MACE-MPA-0 (machine-learned potential) predicts that AuCuO (space group Cmcm) (remark: doubtful: it relaxed to a cell whose proportions differ from the given one's by over 8%) has a mean atomic volume of 16 Å3/atom.

PBEsol+DMFT predicts that Mn3AsCl2Br (space group Pm, no. 6) has a largest lasting magnetic moment of any d shell in the paramagnetic regime of 4.830 μ_B and a largest equal-time local magnetic moment of any d shell of 4.847 μ_B.

HSE06 gives MgZnSi2O6 (space group P3m1) a computed bandgap of 2.9 eV.

HSE06 gives Sr2LuAsO6 (space group C2/m, no. 12) a computed bandgap of 5.5 eV.

r2SCAN predicts that Cs2PoI6 (space group Fm-3m, no. 225) (ε_biax = +3% in the (110) plane) (remark: without LO-TO splitting) has a highest optical phonon frequency at Γ of 137 1/cm.

PBEsol gives SrRh2SiGe (space group Fmm2) (Fmm2 order) a mean atomic volume of 18 Å3/atom.

r2SCAN predicts that La2Au4Zn2AlGa (space group C222) (+5.4% shear strain between [100] and [010]) has a mean nearest-neighbor separation of 2.710 angstrom and a largest La–ligand distance in the first coordination shell of 3.595 angstrom.

PBEsol gives Co2AuCu2In (space group P3m1, no. 156) a ΔE_f of 0.2 eV per atom.

GFN1-xTB (tight binding) predicts that Pb4HgTe5 (space group I4/mmm) has a C44 of 14.55 GPa and an isotropic Poisson ratio (VRH) of 0.285.

r2SCAN gives α-AgSbS2 (space group C2/c, no. 15) (ε_biax = +1.2% in the (100) plane) a computed minimum direct band gap of 1.740 eV. In the lab, unstrained AgSbS2 (miargyrite, C2/c) shows a band gap of 1.7 eV.

r2SCAN+rVV10 predicts that AuNi8CuSn2 (space group P3m1, no. 156) has a ΔE_f of 0.0 eV per atom.

HSE06+D3 predicts that S (space group C2/c, no. 15) (at p = 2 GPa) has a computed minimum direct band gap of 3.289 eV and an orientationally averaged effective hole mass (harmonic average) of 1.550 mₑ.

r2SCAN gives Mg2C3 (space group Pnnm) (-2% biaxial strain in the (001) plane) (remark: doubtful) an orientationally averaged effective hole mass (harmonic average) of 1.285 mₑ.

PET-MAD-S 1.6 (machine-learned potential) gives Sr2CdAuZn4 (space group Pm, no. 6) a ΔE_f of -0.3 eV per atom.

HSE06 predicts that CsNaI2O6 (space group Pm, no. 6) has a ρ of 4.179 g/cm³, a mean nearest-neighbor separation of 1.988 angstrom, a lattice parameter a of 4.661 angstrom, a b-axis lattice constant of 6.591 angstrom, a cell length c of 6.547 angstrom and a lattice parameter β (conventional cell) of 92.67 °.

BLYP predicts that NiPd5C2 (space group C2) has a computed bandgap of 0.0 eV.

SevenNet-l3i5 (machine-learned potential) predicts that Ni2PtAl5 (space group Imm2) has a lowest zone-center optical phonon frequency (negative if imaginary) of -30.68 1/cm.

SevenNet-0 (machine-learned potential) gives LaCeCu2Si2 (space group P-3m1, no. 164) (remark: without LO-TO splitting) a highest optical phonon frequency at Γ of 278 1/cm.

SG4 gives Pb2Cd2SnSe5 (space group P-1) (at 3 GPa) (remark: doubtful: the gap is so narrow that the bands may be inverted) a conduction-band effective mass of 0.30 mₑ.

SevenNet-0 (machine-learned potential) predicts that NbNi4 (space group I4/m) has a Hill-averaged shear modulus G_H of 57.01 GPa, a VRH Young's modulus of 157.0 GPa, a C11 of 271.7 GPa, a C12 of 183.7 GPa, a C13 of 191.8 GPa and a C33 of 242.6 GPa.

LDA gives Y2ScGaN4 (space group Pmmm, no. 47) (remark: doubtful: it includes the strain energy of another functional's geometry) a ΔE vs. Pmm2 order of 69.94 meV atom⁻¹.

HSE06+D3 predicts that SbAlCl6 (space group C2/m, no. 12) (ε_biax = +0.5% in the (010) plane) has a largest Sb–ligand distance in the first coordination shell of 2.317 angstrom and a relative change in the (010) interplanar spacing of -0.040 %.

MS2 predicts that Rb2InBiI6 (space group R3, no. 146) (remark: doubtful: it includes the strain energy of another functional's geometry) has a ΔE_f of -1.0 eV per atom.

PBEsol+DMFT gives Li2MnCl4 (space group I-42m, no. 121) ((001) biaxial strain, ε_∥ = +2.4%, ε_⊥ = 0) a largest lasting magnetic moment of any d shell in the paramagnetic regime of 4.843 μ_B and a largest equal-time local magnetic moment of any d shell of 4.859 μ_B.